r2SCAN+rVV10 gives rock salt GaN with In on 41.7% of the cation sites (stress-free, one quasi-random Ga28In20N48 cell) a volume per cation site of 22.24 Å³. optB86b-vdW on r2SCAN geometries predicts that a Cu(Zr) center in ZrB2 [P6/mmm, No. 191] (chemical potentials bounded by the elemental phases or spontaneous vacancy formation, competing compounds not considered) (remark: not checked against measurements; may not be converged with the cell's size) has a solution energy (Zr-rich, Cu from bulk Cu) of 4.95 eV and a solution energy (B-rich, Cu from bulk Cu) of 1.79 eV. rev-vdW-DF2 predicts that an ordered monolayer of the carboxylic acid C13H10O2 (R-COOH → RCOO* + ½ H2, R = biphenyl-4-yl) on W(110) (clean surface) (molecules packed at 4.04 per nm², 2 to a cell) (remark: not checked against measurements) has a reaction energy per molecule (from the uncoated surface and the gas, negative if favourable) of -2.79 eV, a reaction energy per area (from the uncoated surface and the gas, negative if favourable) of -11.3 eV/nm² and a work function of the uncoated surface of 5.07 eV. DFT-r2SCAN gives the B(Mg)–B(Mg) center in MgO (charge 0, C2 symmetry, local vibrational mode: the 6th highest of 6) (remark: its lab check passed, but had no case like this; the structure may be metastable in r2SCAN; may lie within the host's longitudinal optical band) an isotope shift of the harmonic wavenumber (¹⁰B in place of ¹¹B at both of the defect's B) of 17.6 cm-1 and an isotope shift of the harmonic wavenumber (¹⁸O in place of ¹⁶O at an O 1.49 Å from the defect's B) of -3.8 cm-1. HSE06-D3(BJ)//r2SCAN+rVV10 predicts that the reaction Si-H* + HfCp2Me2 → Si-Me* + HfH(C5H5)2Me (HfCp2Me2 = bis(cyclopentadienyl)dimethylhafnium) on 2×1-reconstructed Si(100) with both atoms of each dimer terminated by one H apiece (supercell area of 1.18 nm²) (remark: not checked against measurements) has a reaction energy (from the separated reactants to the adsorbed products) of -0.86 eV, a reaction energy (from the separated reactants to the separated products) of -0.23 eV and a desorption energy of the gaseous product of 0.63 eV. RPBE gives Co on Al's site in CuAl2 [I4/mcm] (remark: not checked against measurements; it's magnetic in only some functionals) a formation energy relative to that of Co's most stable site (extreme Cu-rich limit, where a native defect costs no energy) of 0.93 eV, a formation energy relative to that of Co's most stable site (extreme Al-rich limit, where a native defect costs no energy) of 2.06 eV and a formation energy relative to that of Co's most stable site (chemical potentials midway between their two extremes) of 1.50 eV. LAK on r2SCAN geometries gives an O atom (bonded to 1 In, 1 Ga and 1 Zn; 3.34 Å from the defect) at interstitial H (charge +1; as a hydroxyl; nearest metals Zn at 2.6 Å, Zn at 2.6 Å and In at 3.1 Å) in amorphous InGaZnO4 of low density (4.75 g/cm³) (remark: such values missed their lab check; a learned potential made the glass) a quadrupole coupling C_Q of ¹⁷O of 3.83 MHz. DFT-r2SCAN gives nitrogen substituting for oxygen in amorphous indium gallium zinc oxide (In:Ga:Zn = 4:1:1) (charge -1, as a nitride ion, with N bonded to In at 2.14 Å, In at 2.17 Å, In at 2.20 Å, In at 2.20 Å) (remark: a learned potential made the glass) a highest harmonic wavenumber of the defect's atoms, with the host held of 592 cm-1 and a Bader charge of that N of -1.54 e. DFT-r2SCAN predicts that interstitial N at the coincidence interface of Pnma NiSi(010) with Ta-terminated WC-type TaN(0001) (lowest-energy site, one solute atom per 1.42 nm², 5:19 surface unit cell match, twist angle 7.4°, TaN strain 3.5% and -3%) (remark: an idealized interface, with no sites tried inside the TaN) has a shortest N-Si distance from the solute of 1.81 Å, a shortest N-Ni distance from the solute of 1.93 Å, a shortest N-Ta distance from the solute of 2.07 Å, a Bader charge of the N solute of -1.86 e and a Voronoi volume of the N solute of 9.3 Å³. HSE06 on r2SCAN+rVV10 geometries predicts that ZrO2:Bi (Pca2₁, 12.5% cation-site substitution, 3.12% of O sites vacant for charge balance) (0 GPa, one Zr28Bi4O62 quasirandom supercell, spatially uniform +P to −P switching, cross-plane oxygen motion through Pbcm) (remark: not checked against measurements) has a switching barrier of 182.4 meV per formula unit. RPBE//r2SCAN+rVV10 gives the reaction 1/2 Br2(g) → Br(surface) on clean NiAl(110) surface after uptake of 8.7 Br atoms/nm² (cell area 0.92 nm²) (remark: r2SCAN+rVV10 missed its lab check) a mean reaction energy (from zero up to this coverage) of -1.13 eV and a mean reaction energy (from 4.3 per nm² up to this coverage) of -1.03 eV. HISS + transition-state theory with r2SCAN prefactors gives an O vacancy in amorphous In-Zn oxide (In:Zn = 1:3) (153-atom sample no. 6) (remark: a learned potential made the glass; not checked against measurements; corrected for the glass's own relaxation) a log10 of the defect's diffusivity in cm²/s (charge +2, at 100 °C) of -20.7, a log10 of the defect's diffusivity in cm²/s (charge +2, at 200 °C) of -16.3, a log10 of the defect's diffusivity in cm²/s (charge +2, at 300 °C) of -13.4 and a log10 of the defect's diffusivity in cm²/s (charge +2, at 400 °C) of -11.5. DFT-PBEsol predicts that the (3 3 -1)-oriented surface of Cu [Fm-3m, No. 225] (vicinal to (110), no surface reconstruction) (remark: not checked against measurements) has a work function of 4.57 eV. LAK gives cubic Laves phase CuBe2 (remark: not checked against measurements) a Fermi surface area summed over both spins of 22.8 Å⁻², a mean Fermi velocity of 9.38 ×10⁵ m/s and a density of states at the Fermi level of 0.139 states/(eV atom). DFT-r2SCAN gives the C vacancy at the threading edge (a-type) dislocation in SiC [P63mc] (4H polytype, Burgers vector 1/3⟨11-20⟩, line along [0001], glide plane (1-100), lowest core structure found, one defect per 10.1 Å of line) (remark: this method missed its lab check in Si; may not be converged with the cell's size; a better reconstructed core would probably bind less) a binding energy to the dislocation (positive if they attract, Fermi level 0.69 eV above the valence band) of 4.12 eV and a binding energy to the dislocation (positive if they attract, Fermi level 1.38 eV above the valence band) of 5.32 eV. PBE0-D3(BJ)//ωB97X-D3(BJ) gives the gas-phase dissociative electron attachment e⁻ + HfCl3(OEt) → HfCl2(OEt) + Cl⁻ (remark: not checked against measurements) a thermochemical threshold energy at 0 K of 1.72 eV.